crystal	symmetry	system	measured	theory	remark	result
MnWO4 (manganese tungsten oxide)	P-1, no. 2	neutral vacancy on the W sublattice, cell size N_atoms = 36	-	HISS	-	total spin moment per cell 2 μ_B; largest atomic spin magnetic moment 4.508 μ_B
In4N3As	P3m1	neutral N vacancy (site 1 of 3), 32-atom cell, from the pure elements	-	DFT (LDA)	doubtful: it includes the strain energy of another functional's geometry	ΔE_f 1.55 eV
MgCdZn6S8	P-42m	In substituting for Zn (site 1 of 3), 1 in 12	-	DFT (LDA)	doubtful: it includes the strain energy of another functional's geometry	substitution energy 1.66 eV
Zn2In3	P4/mbm, no. 127	(100) face, 3.6 Å thick film	-	MACE-MPA-0 (machine-learned potential)	-	surface energy per unit area 0.51 J m-2
CaZrO3 (calcium zirconium trioxide)	R3c, no. 161	-	CaZrO3 (Pnma): Young's modulus 180 GPa (ceramic)	DFT-PBEsol	-	hole effective mass (harmonic mean over directions) 2.057 m0; shear modulus (VRH average) 75.43 GPa; VRH Young's modulus 194.5 GPa; second-order elastic constant C11 286.5 GPa; second-order elastic constant C12 127.7 GPa
FePd2Ni6	C2/m, no. 12	(001) face, 10.8 Å thick film	-	vdW-DF-cx	-	work function 4.67 eV
La6Ru2Zn	C2/m, no. 12	-	-	optB88-vdW	-	DOS near E_F (about ±0.2 eV) 1.031 states/eV per atom
Pd (palladium)	R-3m, no. 166	(0001) face, 6.8 Å thick film	Pd (fcc, Fm-3m): mean surface energy 2.1 J/m²	HSEsol	doubtful: it includes the strain energy of another functional's geometry	surface energy per unit area 1.47 J m-2
YTeO	Cmce	-	-	SevenNet-0 (machine-learned potential)	-	Debye temperature (elastic) 249.5 K
Sr2Ni4GeSi	P-3m1, no. 164	(10-10) face, 7.0 Å thick film	-	DFT-HSE06	-	calculated energy gap 0.00 eV
Ca3Ga4Si2	-	slab model of the (110) surface, about 8 Å thick, orientation given in the ordered crystal's axes, with strontium in place of the outermost calcium	-	DFT-r2SCAN	-	DOS near E_F (about ±0.2 eV) 0.507 states/eV per atom
In5AlP4Sb2	Pmm2, no. 25	neutral antisite Al on the Sb sublattice, 24-atom supercell, elemental reference states	-	DFT-r2SCAN	doubtful	ΔE_f 2.05 eV
BaHfS3 (barium hafnium sulfide)	Cmmm, no. 65	I dopant on a S site (6-fold site), 1/18 substitution	-	DFT-PBEsol	-	substitution energy 1.04 eV
RuPt5Pd4	P4/mmm, no. 123	(101) face, 10.8 Å thick film	-	PET-OMAD-S (machine-learned potential)	-	surface energy per unit area 2.14 J m-2
RhZnSb	F-43m, no. 216	(110) face, 17.1 Å thick film	-	MVS	-	work function 4.66 eV
La2Cu3Ga4Ge	P-4m2, no. 115	neutral vacancy on the Cu sublattice (4-fold site), 40-atom supercell, elemental reference states	-	r2SCAN+SOC	doubtful: it includes the strain energy of another functional's geometry	ΔE_f 0.52 eV
Mo4S2SeTe5	P3m1	As substituting for S (site 2 of 2), 1 in 6	-	r2SCAN+rVV10	-	calculated E_LUMO − E_HOMO 0.000 eV
Ba2SnTe3	C2/c	(001) surface, 4.5 Å film	-	DFT-PBEsol	-	electron affinity χ 3.02 eV
AgS2	Cc, no. 9	Cl dopant on a S site (site 3 of 4), 1/32 substitution	-	DD-r2SCANH	doubtful	calculated largest energy gap near the Fermi level 1.406 eV
WMo2Ru3	P-6m2, no. 187	(11-20) face, 8.2 Å thick film	-	PET-OMat-S (machine-learned potential)	-	surface energy per unit area 2.60 J m-2
Sr5CaZn6	Cmmm, no. 65	(010) face, 8.0 Å thick film	-	AM05	-	surface energy per unit area 0.83 J m-2
Pd2Au5Ag2	C2/m, no. 12	(001) face, 8.1 Å thick film	-	SCAN+rVV10	-	work function 5.04 eV
Pt2Pd2Ni5	C2/m, no. 12	(001) face, 11.0 Å thick film	-	DFT-r2SCAN	-	DOS near E_F (about ±0.2 eV) 0.968 states/eV per atom; spin polarisation near the Fermi level -68.70 %; largest atomic spin magnetic moment 1.041 μ_B
Ti2VMo5	I4/mmm	neutral Ti-on-Mo antisite (next to 8 Mo), 32-atom cell	-	r2SCAN+D3(BJ)-ATM	-	DOS near E_F (about ±0.4 eV) 1.090 states/eV per atom